Computed values

According to r2SCAN, F1 O4 Pa2 (space group R-3m) has a magnetic moment of 0.14 Bohr magnetons per atom.

According to r2SCAN, MgZr3Co2 intermetallic (space group P4/mmm) has a magnetic moment of 0.00 Bohr magnetons per atom.